DFT results

Crystal  Space group  Functional  Relative permittivity εr (electronic contribution, averaged over directions)  Isotropically averaged refractive index n(λ → ∞)  Double refraction (ne − no)
rhombohedral Be2Zn3SSe4  No. 160  r2SCAN+D3(BJ)  5.850  2.419  0.015
tetragonal GeC  No. 136  GGA-PBEsol  7.893  2.809  -0.085